{"formula": "Ba2O6TiZr", "sg": "Fm-3m", "xc": "PBEsol", "remark": "doubtful: the cell and its end members may not have kept one structure", "E_mix (ref. BaZrO3 and BaTiO3, both Pm-3m) [meV/atom]": -3.647}